First-principles data

ReLi₃O₄ [Imm2] was studied in MACE-MPA-0+D3(BJ) (machine-learned potential), where its formation energy equals -1.82 eV per atom.
GeTe₃ [P4/mmm] was studied in hybrid DFT (HSE06) (remark: doubtful: it includes the strain energy of another functional's geometry), where its formation energy equals 0.10 eV per atom.
Sn₆Au₃Pd [P3m1] was studied in r2SCAN-L (remark: doubtful: it includes the strain energy of another functional's geometry), where its formation energy equals -0.12 eV per atom.
Within r2SCAN+rVV10, C20H16Cl4Cu4As4 [P-1] (remark: doubtful: it includes the strain energy of another functional's geometry) is found to have a formation energy of -0.01 eV per atom.